Computed values

compound; symmetry; system; theory; remark; result
4H-SiC; P63mc; Ge migration by the vacancy mechanism, path: the lowest for long-range travel, on Si's site, paired with a vacancy of Si, charge 0; HSE06; "the pair may not be bound; not checked against measurements"; migration energy barrier 5.31 eV
beryllium–chlorine neutral-atom pair in isolation; -; lowest electronic state obtained, classical binary collision, repulsive part of the potential only, energy in the centre-of-mass frame; scalar-relativistic LDA; not checked against measurements; "diffusion cross section at 100 eV 1.78 Å²; diffusion cross section at 300 eV 0.830 Å²; diffusion cross section at 1000 eV 0.324 Å²; diffusion cross section at 3000 eV 0.110 Å²"
SrCu₄As₂; R-3m; r2SCAN lattice parameters and atomic positions; r2SCAN + Boltzmann transport with a constant mean free path; this method missed its lab check; "ordinary low-field Hall coefficient RH for B ∥ a at 295 K (negative for electrons) -12.0 ×10⁻¹⁰ m³/C; ordinary Hall coefficient R0 in the low-field limit (T = 295 K, H ∥ c, negative for electrons) 7.21 ×10⁻¹⁰ m³/C; ordinary RH at 295 K (low-field limit, directional average, negative if electron-like) -5.60 ×10⁻¹⁰ m³/C"
complex of one oxygen vacancy and 2 fluorine atoms near the a-HfO₂/a-In₃GaZn₂O₈ interface; -; within non-crystalline HfO₂, 0.0 Å from interface no. 2; HSE06; "one site in one model; includes a wider rearrangement of the stack; a lower structure may be missing; not checked against measurements"; "dissociation energy into 2 separate interstitial F atoms 5.7 Å into amorphous HfO₂ (positive if bound), Fermi level at the valence band maximum of amorphous In₃GaZn₂O₈ -2.21 eV; Eb (positive = bound) vs. 2 isolated interstitial F atoms 5.7 Å into a-HfO₂, EF at midgap of a-In₃GaZn₂O₈ 1.04 eV; interstitial-F binding energy (positive if bound) relative to 2 separate F_i 5.7 Å into amorphous HfO₂, Fermi energy at the a-In₃GaZn₂O₈ CBM 1.21 eV"
B adatom overlayer on Ir(111); -; 1.03 nm² of surface per periodic cell; rev-vdW-DF2; -; "WF at 9.7 per nm² 5.45 eV; mean Bader charge per adsorbate at 9.7 per nm² 0.18 e; WF at 11.6 per nm² 5.74 eV; mean Bader charge per adsorbate at 11.6 per nm² 0.13 e; WF at 23.3 per nm² 5.17 eV; mean Bader charge per adsorbate at 23.3 per nm² 0.08 e"
the second intermediate in the aqueous oxidation of the Si-Si bond of SiH(SiH3)F-SiH3 (a cluster model of silicon) by HO2⁻; -; "3 further explicit waters, etchant at 1 mol/L, multistep oxidation; at this point: with the bond whole"; B3LYP-D4/C-PCM; -; silicon–silicon separation along the bond to the leaving group 2.275 Å
process e⁻ + W(C₂H₄)(CO)₄ → W(C₂H₄)(CO)₃⁻ + CO (DEA, gas phase); -; -; r2SCAN-D4//ωB97X-D3(BJ); not checked against measurements; minimum energy thermochemically required for the reaction at 0 K 0.05 eV
wurtzite AlN; P6₃mc; substitutional Pt on the Al site (PtAl), charge state 0, 3 unpaired spins; r²SCAN; -; Pt off-site displacement Δr 0.04 Å
transition state for the gas-phase ligand-exchange reaction GeCl₄ + Al(C₂H₅)₃ → GeCl₃CH₂CH₃ + Al(C₂H₅)₂Cl; -; singlet pathway; ωB97X-D3(BJ); -; "magnitude of the imaginary wavenumber 150 cm-1; net Hirshfeld charge on the first reactant moiety 0.09 e"
thermal ALD of RuAl on Al-terminated RuAl(100) from Ru(tmm)(CO)3, then AlCl3, then H2; -; doses: 10 Pa for 2 s then 100 Pa for 10 s then 100 Pa for 10 s, with 5 s purges, tmm: trimethylenemethane; a mean-field microkinetic model on r2SCAN+rVV10//rev-vdW-DF2 (worse than guessing on published processes); "this model missed its lab check; growth from the precursor alone may be false; the model has no sink for the precursor's carbon, so any that stays limits growth; some by-products' volatility is assumed; no growth of RuAl, with solid C favoured; that may be false, as this functional puts deposition too far uphill; not yet steady"; "net growth per cycle (GPC) of Al at 300 °C 0.00 atoms/nm²; net growth per cycle (GPC) of Ru at 300 °C 0.011 atoms/nm²"
NiSi(010) slab with one W atom substituted at the Ni site 0.1 Å below its Ni/Si-terminated surface; -; indexed with b < a < c; RPBE on rescaled rev-vdW-DF2 geometries; the same calculation in rev-vdW-DF2 missed its lab check on pure metals; "substitution energy of W for Ni relative to solid W and ferromagnetic bulk Ni 2.05 eV; E_seg (vs. equivalent site 5.0 Å deep, negative when this site is preferred) -0.01 eV"
EtSH adsorbed on hydroxylated wurtzite ZnO(10-10), with 3.0 terminal OH, 3.0 bridging OH and 3.0 H2O per nm²; -; molecularly adsorbed at 0.75 per nm²; RPBE-D3//r2SCAN+rVV10; "not checked against measurements; at best metastable, as a reacted form is lower in r2SCAN+rVV10"; binding energy to the surface (negative if bound) -0.53 eV